Calculated properties

gaseous NiH(iPr-amd), name: (N,N'-diisopropylacetamidinato)hydridonickel by ωB97M-V//ωB97X-D3(BJ) (remark: the singlet is spin-contaminated, so the true gap may differ much) → E_el(S = 0) − E_el(S = 1) 0.26 eV
gaseous WCl5(thf)⁻, triplet, anion of: pentachloro(tetrahydrofuran)tungsten by r²SCAN-D4//ωB97X-D3(BJ) (remark: the singlet is spin-contaminated, so the true gap is probably about twice this) → E_el(S = 0) − E_el(S = 1) 0.33 eV
gaseous Cu(Me-amd)2⁺, triplet, cation of: bis(N,N'-dimethylacetamidinato)copper by PBE0-D3(BJ)//ωB97X-D3(BJ) (remark: the singlet is spin-contaminated, so the true gap is probably about twice this; a ground state's spin is unsure) → E_el(S = 0) − E_el(S = 1) 0.03 eV